Computed values

## Rb₄In₂S₅ (#2), N-for-S substitution (site 3 of 5), 5% N
HSE results
a-axis lattice constant: 7.702 Å
cell length b: 9.438 Å
c: 10.87 Å
average distance from the impurity site to the 2 nearest atoms: 2.176 Å
ΔV_atom/V_atom: -0.956 %

## palmierite-type barium orthovanadate, Lu-for-vanadium substitution, 1 in 4
HSE results
a-axis lattice constant: 5.907 Å
c: 21.38 Å
average distance from the impurity site to the 4 nearest atoms: 2.102 Å
ΔV_atom/V_atom: 4.091 %

## ZrIrGa₂ (#63)
r²SCAN results
a-axis lattice constant: 4.230 Å
cell length b: 9.725 Å
c: 6.462 Å

## L1₂-ordered Pt₃Ag, Pb-for-Ag substitution, 12.5% Pb
r²SCAN results
a-axis lattice constant: 3.987 Å
average distance from the impurity site to the 12 nearest atoms: 2.852 Å
ΔV_atom/V_atom: 1.113 %

## Mn₂Fe₃Pt₂Ni₃ (#99)
r²SCAN results
remark: not the ground state
a-axis lattice constant: 2.731 Å
c: 17.24 Å

## wurtzite ZnSe (P63mc), Sn substituting for Zn, 1 in 18
HSE results
a-axis lattice constant: 4.055 Å
c: 6.702 Å
average distance from the impurity site to the 4 nearest atoms: 2.833 Å
ΔV_atom/V_atom: 2.918 %

## ordered GaP₀.₄As₀.₂Sb₀.₄ (#5)
r²SCAN results
a-axis lattice constant: 5.766 Å
cell length b: 28.83 Å
c: 4.076 Å

## ordered HgS₀.₅Se₀.₂₅Te₀.₂₅ (#25), Cl-for-Se substitution, 1 in 4
r²SCAN results
a-axis lattice constant: 4.372 Å
cell length b: 8.692 Å
c: 6.205 Å
average distance from the impurity site to the 4 nearest atoms: 2.923 Å
ΔV_atom/V_atom: 1.248 %

## Sc3SiS2 (Immm)
r²SCAN results
a-axis lattice constant: 3.741 Å
cell length b: 5.298 Å
c: 11.32 Å

## GeCu2O4 (Fddd), Li substituting for Ge, 1 in 4
GGA-PBEsol results
remark: not the ground state
a-axis lattice constant: 7.829 Å
cell length b: 7.750 Å
c: 10.06 Å
average distance from the impurity site to the 4 nearest atoms: 2.010 Å
ΔV_atom/V_atom: -0.564 %

## Y₄Pd₃Cu (#25)
r²SCAN results
a-axis lattice constant: 3.759 Å
cell length b: 4.523 Å
c: 10.43 Å

## TiTa₂Si₂ (#127), Al-for-Si substitution, 1 in 12
r²SCAN results
a-axis lattice constant: 6.649 Å
c: 3.492 Å
average distance from the impurity site to the 9 nearest atoms: 2.633 Å
ΔV_atom/V_atom: 0.640 %

## TaRh (#11), Nb-for-Ta substitution, 1 in 16
r²SCAN results
a-axis lattice constant: 2.830 Å
cell length b: 4.586 Å
c: 4.902 Å
average distance from the impurity site to the 12 nearest atoms: 2.849 Å
ΔV_atom/V_atom: -0.015 %

## Ba₂Nb₅O₉ (#123), Hf-for-Nb substitution (4-fold site), 20% Hf
r²SCAN results
a-axis lattice constant: 4.202 Å
c: 12.28 Å
average distance from the impurity site to the 4 nearest atoms: 2.128 Å
ΔV_atom/V_atom: 1.373 %

## AuIn2 (I4/mcm)
r²SCAN results
a-axis lattice constant: 6.847 Å
c: 5.680 Å
volumetric mass density: 10.64 g/cm3
mean NN distance: 2.918 Å
mean nearest-neighbour (NN) distance of gold for a coordination number of 10: 2.933 Å
measured: AuIn2 (Fm-3m): density = 10.3 g/cm³

## PtCoO2 (R-3m), Ag substituting for Pt, 14.3% Ag
r²SCAN results
a-axis lattice constant: 2.826 Å
c: 17.91 Å
average distance from the impurity site to the 2 nearest atoms: 2.100 Å
ΔV_atom/V_atom: 0.968 %

## CsLi₂BiBr₆ (#148)
r²SCAN results
a-axis lattice constant: 7.014 Å
c: 26.30 Å

## TaNbW₂C₃ (#160), N-for-C substitution (site 3 of 3), 1 in 12
r²SCAN results
a-axis lattice constant: 3.072 Å
c: 30.25 Å
average distance from the impurity site to the 6 nearest atoms: 2.284 Å
ΔV_atom/V_atom: -0.178 %

## ilmenite-type zinc metasilicate, Te-for-Si substitution, 1 in 8
r²SCAN results
a-axis lattice constant: 4.860 Å
c: 13.78 Å
average distance from the impurity site to the 6 nearest atoms: 2.115 Å
ΔV_atom/V_atom: 4.849 %

## Sc₄PtNi₃ (#166)
r²SCAN results
a-axis lattice constant: 4.504 Å
c: 22.06 Å
volumetric mass density: 7.082 g/cm3
mean NN distance: 2.711 Å
shortest interatomic distance: 2.698 Å

## WMo2VS8 (P3m1)
r²SCAN+D3(BJ) results
a-axis lattice constant: 3.169 Å
c: 24.55 Å

## TiTa₂W₃ (#123), Mo-for-Ta substitution, 1 in 8
r²SCAN results
a-axis lattice constant: 3.205 Å
c: 9.586 Å
average distance from the impurity site to the 8 nearest atoms: 2.751 Å
ΔV_atom/V_atom: -0.637 %

## Ca2Ir2Al (Immm)
r²SCAN results
a-axis lattice constant: 3.957 Å
cell length b: 5.717 Å
c: 9.056 Å
volumetric mass density: 7.969 g/cm3
mean NN distance: 2.711 Å
mean nearest-neighbour (NN) distance of aluminum for a coordination number of 4: 2.515 Å

## infinite-layer barium cuprate
r²SCAN results
a-axis lattice constant: 3.966 Å
c: 3.831 Å
volumetric mass density: 6.416 g/cm3
mean NN distance: 2.177 Å
mean nearest-neighbour (NN) distance of oxygen for a coordination number of 2: 1.983 Å
measured: BaCuO2 (infinite-layer, P4/mmm): c = 4.08 Å (film, epitaxial on SrTiO3)

## CuZn₂Al (#139)
r²SCAN results
a-axis lattice constant: 3.762 Å
c: 7.730 Å

## LaPdSn (#157)
r²SCAN results
a-axis lattice constant: 7.696 Å
c: 4.218 Å

## 9R-BaRuO3 (R-3m), Co substituting for Ru (site 1 of 2), 11.1% Co
r²SCAN results
a-axis lattice constant: 5.740 Å
c: 21.45 Å
average distance from the impurity site to the 6 nearest atoms: 1.910 Å
ΔV_atom/V_atom: -0.883 %

## CaFeCoC₂ (#119), B-for-C substitution, 10% B
r²SCAN results
a-axis lattice constant: 3.423 Å
c: 9.899 Å
average distance from the impurity site to the 4 nearest atoms: 1.957 Å
ΔV_atom/V_atom: 0.892 %

## ScZr₃In₃, (0001)-oriented slab, about 12 Å thick (on the ordered crystal's own axes)
GGA-PBEsol results
a-axis lattice constant: 8.520 Å
mean NN distance: 2.997 Å
z_max − z_min of the atomic positions: 9.988 Å

## ordered ZnS₀.₆Te₀.₄ (#160)
r²SCAN results
a-axis lattice constant: 4.024 Å
c: 49.24 Å

## In₂Al₄AsSb₅ (#1), Sn-for-In substitution (next to 1 As and 3 Sb), 1 in 4
r²SCAN results
a-axis lattice constant: 4.394 Å
cell length b: 7.266 Å
c: 11.59 Å
average distance from the impurity site to the 4 nearest atoms: 2.843 Å
ΔV_atom/V_atom: 0.785 %

## HfNi₂Si₂ (#129), Ti-for-Hf substitution, 1 in 8
r²SCAN results
a-axis lattice constant: 3.677 Å
c: 9.781 Å
average distance from the impurity site to the 16 nearest atoms: 2.934 Å
ΔV_atom/V_atom: -0.468 %